DFT results

Calculations on an atomically thin sheet of GeAsSe (Pnna) (3-layer slab) with PBEsol+D3(BJ) yield an ionisation energy of 5.3 eV. With HSE06@PBE, we obtain for an atomically thin sheet of antimony triselenide (Sb₂Se₃) (Pnma) (layer number N = 1) a calculated VBM–CBM gap of 1.3 eV. As measured, bulk Sb2Se3 (orthorhombic, Pnma) has a band gap of 1.2 eV. Calculations on Fe₂Ni₂B₃ (C2/c) with PBEsol (remark: doubtful: the average over energy may be far from the value at the Fermi level itself, and can even change the other way) yield a DOS within ~0.4 eV of E_F of 0.734 states/eV per atom. Calculations on Hf₂ZrC₃(101̄0) (P3̄m1) (11.4 Å slab) with WC yield a DOS within ~0.2 eV of E_F of 0.481 states/eV per atom.